Calculated properties

r2SCAN+rVV10 predicts that La3Si2As2 in R-3m has a net magnetic moment μ of 0.00 Bohr magnetons per atom.

r2SCAN+rVV10 predicts that InAlI4 in I4_1/a, tetragonal has a volume per atom of 40.3 A^3/atom.

r2SCAN+D4 gives AgBiSeCl2 in Cmcm a volume per atom of 25.2 A^3/atom.

r2SCAN, of the electrons alone, at long wavelengths predicts that KNaTeS2 in Cmc2_1, orthorhombic has a refractive index anisotropy (Δn) of 0.939 and a refractive index n of 2.555.

r²SCAN predicts that NiCr2S4 in C2/m has a calculated bandgap of 0.22 eV.

r2SCAN+rVV10 predicts that La2H3 in R-3m, rhombohedral has a mass per unit volume of 5.47 g/cc, an atomization energy per atom of 3.64 eV/atom and a density of states at the Fermi level of 0.328 per eV per atom.

HSE06 predicts that LiNbWO6 in P-42_1m, tetragonal has a calculated bandgap of 3.90 eV.

r²SCAN gives K2NbO3(OH) in Cm, monoclinic a volume per atom of 13.8 A^3/atom.

r2SCAN+rVV10 predicts that CeTiO4 in P4/nbm, tetragonal has a mass per unit volume of 5.82 g/cc, a decomposition energy (negative if stable) of 58 meV/atom and an atomization energy per atom of 6.96 eV/atom.

r2SCAN+rVV10 predicts that Sr-celsian (SrAl2Si2O8) in C2/c, monoclinic (remark: without LO-TO splitting) has a highest-frequency Γ mode without LO–TO splitting of 1105 cm⁻¹.

r2SCAN+rVV10 gives MgSnF4 in P-1, triclinic a net magnetic moment μ of 0.00 Bohr magnetons per atom.

an optimally tuned hybrid with spin-orbit coupling predicts that LaTaSiO6 in P312 has a calculated bandgap of 6.19 eV.

an independent-particle absorption spectrum (r2SCAN+rVV10, shifted to HSE06's gap) predicts that LuAuO2 in R-3m, rhombohedral (gap: HSE06, wavelength: 589, thickness: 500) has a reciprocal dispersive power of 13.1.

G0W0 from r2SCAN gives PbLuInS4 in Pnma (start: r²SCAN) a smallest direct quasiparticle gap from G0W0 on top of r2SCAN of 2.84 eV and a minimum direct gap minus fundamental gap from G0W0 on top of r2SCAN of 0.40 eV.

a calculation of effective masses (r2SCAN on HSE06's structure, without spin-orbit coupling) predicts that CuAlSn2P4 in I-4, tetragonal has a minimum eigenvalue of the hole effective-mass tensor of 0.39 m₀, a hole effective mass in the heaviest direction of 0.50 m₀, a splitting between the top two valence bands at the VBM of 0.00 eV, a closest approach in energy of the next band to the lowest conduction band in the vicinity of the CBM of 0.10 eV, a minimum VB1–VB2 splitting over states near the VBM of 0.00 eV and an average effective mass of the heavier carrier (r2SCAN) of 0.42 m₀.

r2SCAN, from the Fermi surface gives Zr2Ni2Sn in P4/mbm, tetragonal a directionally averaged Drude plasma energy of 3.67 eV.

HSE06 predicts that NaSrSb in Pnma, orthorhombic has a calculated bandgap of 1.75 eV.

HSE06+D3 predicts that YBr3 in Cmcm has a volume per atom of 27.3 A^3/atom.

r²SCAN predicts that Sr3SnS4 in R3m, rhombohedral has a hole effective mass in the heaviest direction of 0.24 m₀, a splitting between the top two valence bands at the VBM of 2.62 eV, a closest approach in energy of the next band to the lowest conduction band in the vicinity of the CBM of 0.01 eV, a minimum VB1–VB2 splitting over states near the VBM of 2.50 eV and a largest effective mass of either carrier type along any direction of 0.50 m₀.

r2SCAN with spin-orbit coupling gives half-Heusler TiIrSb in F-43m a spin-orbit split-off energy ΔSO (r2SCAN) of 0.509 eV, a r²SCAN spin-splitting energy ΔE at the VBM of 0.000 meV, a r²SCAN spin-splitting energy ΔE at the CBM of 0.000 meV, a r2SCAN Rashba coefficient αR at the CBM of 0.01 eV Å and a ΔE_valley (VBM, r2SCAN) of 0.000 meV.

r²SCAN predicts that KNaNb2O6 in R3, rhombohedral has a volume per atom of 12.7 A^3/atom.

a calculation of effective masses (r2SCAN on HSE06's structure, without spin-orbit coupling) predicts that Li4SrP2 in R-3m, rhombohedral has a minimum eigenvalue of the hole effective-mass tensor of 0.49 m₀, a hole effective mass in the heaviest direction of 1.72 m₀, a splitting between the top two valence bands at the VBM of 0.00 eV, a closest approach in energy of the next band to the lowest conduction band in the vicinity of the CBM of 1.22 eV and a minimum VB1–VB2 splitting over states near the VBM of 0.00 eV.

GGA-PBEsol gives CsSc3Bi2Te2 in R-3m, rhombohedral an intrinsic resistivity at 300 K of 51.9 μΩ-cm.

r²SCAN predicts that NaZnNi3O5 in P-1, triclinic has a mass per unit volume of 5.98 g/cc, a decomposition energy (negative if stable) of 59 meV/atom and an atomization energy per atom of 4.37 eV/atom.